H2 adsorbed on TiN(111), with a full layer of O in the places of the next N, and H on one O in three, carrying the product of Mo(CO)6 → Mo(CO)5* + CO (slab cell with a surface area of 0.93 nm²) was studied in transition-state theory on r²SCAN+rVV10 (remark: not checked against measurements; the precursor's own reaction is doubtful), where its Arrhenius activation energy for molecular desorption (250 °C) equals 0.02 eV, its log10 of the pre-exponential factor for molecular desorption in s⁻¹ at 250 °C equals 13.2, its 250 °C rate constant for desorption as the intact molecule, as log10(k/s⁻¹) equals 13.0, its 350 °C rate constant for desorption as the intact molecule, as log10(k/s⁻¹) equals 13.0 and its 450 °C rate constant for desorption as the intact molecule, as log10(k/s⁻¹) equals 13.0.

Thiophene adsorbed on clean copper (111) surface (slab cell with a surface area of 0.88 nm²) was studied in transition-state theory on optB88-vdW//r²SCAN+rVV10 (remark: not checked against measurements), where its Arrhenius activation energy for molecular desorption (250 °C) equals 0.54 eV, its 150 °C rate constant for desorption as the intact molecule, as log10(k/s⁻¹) equals 9.4, its 250 °C rate constant for desorption as the intact molecule, as log10(k/s⁻¹) equals 10.6, its 350 °C rate constant for desorption as the intact molecule, as log10(k/s⁻¹) equals 11.4 and its 450 °C rate constant for desorption as the intact molecule, as log10(k/s⁻¹) equals 12.0.

Bis(ethylcyclopentadienyl)ruthenium adsorbed on a full inhibitor layer of HCOOH (bound by HCOOH + OH* → CHO2* + H2O; 4.1 per nm²), less one molecule per cell, on amorphous SiO₂ with 4.1×10¹⁴ OH/cm² (slab cell with a surface area of 1.45 nm²) was studied in transition-state theory on r²SCAN+rVV10 (remark: not checked against measurements; one patch of a glass that a learned potential made; the slab has a lower form; with estimated vibrations), where its Arrhenius activation energy for molecular desorption (250 °C) equals 0.76 eV, its log10 of the pre-exponential factor for molecular desorption in s⁻¹ at 250 °C equals 18.2, its 150 °C rate constant for desorption as the intact molecule, as log10(k/s⁻¹) equals 9.1, its 250 °C rate constant for desorption as the intact molecule, as log10(k/s⁻¹) equals 10.9 and its 350 °C rate constant for desorption as the intact molecule, as log10(k/s⁻¹) equals 12.1.

Aniline adsorbed on β-Si₃N₄(0001) functionalized with Si-H (6.0 nm⁻²) and NH (6.0 nm⁻²) (slab cell with a surface area of 1.50 nm²) was studied in transition-state theory on rev-vdW-DF2//r²SCAN+rVV10 (remark: not checked against measurements), where its Arrhenius activation energy for molecular desorption (250 °C) equals 0.48 eV, its 150 °C rate constant for desorption as the intact molecule, as log10(k/s⁻¹) equals 11.1, its 250 °C rate constant for desorption as the intact molecule, as log10(k/s⁻¹) equals 12.3 and its 350 °C rate constant for desorption as the intact molecule, as log10(k/s⁻¹) equals 13.0.

Within transition-state theory on r²SCAN+rVV10, HfI4 adsorbed on a full inhibitor layer of butylphosphonic acid (bound by BuPO3H2 → PC4H10O3* + ½ H2; 5.7 per nm²) on bare Ru(0001) (1.57 nm² cell) (remark: not checked against measurements; the reference layer relaxed to a lower form; with estimated vibrations) is found to have an Arrhenius activation energy for molecular desorption (250 °C) of 0.52 eV, a log10 of the pre-exponential factor for molecular desorption in s⁻¹ at 250 °C of 17.8, a 150 °C rate constant for desorption as the intact molecule, as log10(k/s⁻¹) of 11.5 and a 250 °C rate constant for desorption as the intact molecule, as log10(k/s⁻¹) of 12.7.

Isopropoxodimethylaluminium adsorbed on a full inhibitor layer of aniline (bound by aniline → C6H6N* + ½ H2; 2.0 per nm²) on clean tungsten (110) surface (slab cell with a surface area of 1.48 nm²) was studied in transition-state theory on r²SCAN+rVV10 (remark: not checked against measurements; with estimated vibrations), where its Arrhenius activation energy for molecular desorption (250 °C) equals 1.77 eV, its log10 of the pre-exponential factor for molecular desorption in s⁻¹ at 250 °C equals 19.9, its 150 °C rate constant for desorption as the intact molecule, as log10(k/s⁻¹) equals -1.2, its 250 °C rate constant for desorption as the intact molecule, as log10(k/s⁻¹) equals 2.9 and its 350 °C rate constant for desorption as the intact molecule, as log10(k/s⁻¹) equals 5.6.

Within transition-state theory on rev-vdW-DF2//r²SCAN+rVV10, butylsilane adsorbed on amorphous Al2O3 with 7.2 OH per nm² (1.11 nm² cell) (remark: not checked against measurements; includes a surface proton's move; one patch of a glass that a learned potential made; the slab has a lower form) is found to have an Arrhenius activation energy for molecular desorption (250 °C) of 0.55 eV, a 150 °C rate constant for desorption as the intact molecule, as log10(k/s⁻¹) of 11.1 and a 250 °C rate constant for desorption as the intact molecule, as log10(k/s⁻¹) of 12.4.

HfCl4 adsorbed on a full inhibitor layer of trimethoxy(propyl)silane (bound by Si(nPr)(OMe)3 + H* → SiC5H13O2* + CH4O; 1.6 per nm²) on amorphous Ta₂O₅ with 4.7×10¹⁴ OH/cm² (slab cell with a surface area of 1.27 nm²) was studied in transition-state theory on ωB97M-V//r²SCAN+rVV10 (remark: not checked against measurements; one patch of a glass that a learned potential made; the slab has a lower form; with estimated vibrations), where its Arrhenius activation energy for molecular desorption (250 °C) equals 1.50 eV, its 150 °C rate constant for desorption as the intact molecule, as log10(k/s⁻¹) equals -0.8, its 250 °C rate constant for desorption as the intact molecule, as log10(k/s⁻¹) equals 2.6 and its 350 °C rate constant for desorption as the intact molecule, as log10(k/s⁻¹) equals 5.0.

Bis(diethylamino)silane adsorbed on clean molybdenum (110) surface (slab cell with a surface area of 1.12 nm²) was studied in transition-state theory on r²SCAN+rVV10 (remark: crowded by its periodic images), where its Arrhenius activation energy for molecular desorption (250 °C) equals 3.63 eV, its log10 of the pre-exponential factor for molecular desorption in s⁻¹ at 250 °C equals 20.5, its 150 °C rate constant for desorption as the intact molecule, as log10(k/s⁻¹) equals -22.8, its 250 °C rate constant for desorption as the intact molecule, as log10(k/s⁻¹) equals -14.5, its 350 °C rate constant for desorption as the intact molecule, as log10(k/s⁻¹) equals -8.9 and its 450 °C rate constant for desorption as the intact molecule, as log10(k/s⁻¹) equals -4.9.

Within transition-state theory on rev-vdW-DF2//r²SCAN+rVV10, tetrakis(dimethylamido)hafnium adsorbed on a full inhibitor layer of hexamethyldisilazane (bound by SiMe3(NHSiMe3) + H* → SiC3H9* + SiC3H11N; 2.5 per nm²), less one molecule per cell, on amorphous HfO₂ with 6.7×10¹⁴ OH/cm² (slab cell with a surface area of 1.19 nm²) (remark: not checked against measurements; one patch of a glass that a learned potential made; with estimated vibrations) is found to have an Arrhenius activation energy for molecular desorption (250 °C) of 0.79 eV, a 150 °C rate constant for desorption as the intact molecule, as log10(k/s⁻¹) of 9.6, a 250 °C rate constant for desorption as the intact molecule, as log10(k/s⁻¹) of 11.4 and a 350 °C rate constant for desorption as the intact molecule, as log10(k/s⁻¹) of 12.7.

Within transition-state theory on r²SCAN+rVV10, tetrakis(dimethylamido)hafnium adsorbed on a full inhibitor layer of aniline (bound by aniline + OH* → C6H6N* + H2O; 2.7 per nm²), less one molecule per cell, on amorphous TiO₂ with 4.1×10¹⁴ OH/cm² (slab cell with a surface area of 1.46 nm²) (remark: not checked against measurements; one patch of a glass that a learned potential made; with estimated vibrations) is found to have an Arrhenius activation energy for molecular desorption (250 °C) of 2.20 eV, a log10 of the pre-exponential factor for molecular desorption in s⁻¹ at 250 °C of 23.0, a 150 °C rate constant for desorption as the intact molecule, as log10(k/s⁻¹) of -3.3, a 250 °C rate constant for desorption as the intact molecule, as log10(k/s⁻¹) of 1.8 and a 350 °C rate constant for desorption as the intact molecule, as log10(k/s⁻¹) of 5.2.

PCl3 adsorbed on bare Ge(100), with buckled dimers (p(2×2)) (1.28 nm² cell) was studied in transition-state theory on optB88-vdW//r²SCAN+rVV10 (remark: not checked against measurements), where its Arrhenius activation energy for molecular desorption (250 °C) equals 0.67 eV, its 150 °C rate constant for desorption as the intact molecule, as log10(k/s⁻¹) equals 8.7, its 250 °C rate constant for desorption as the intact molecule, as log10(k/s⁻¹) equals 10.2, its 350 °C rate constant for desorption as the intact molecule, as log10(k/s⁻¹) equals 11.3 and its 450 °C rate constant for desorption as the intact molecule, as log10(k/s⁻¹) equals 12.0.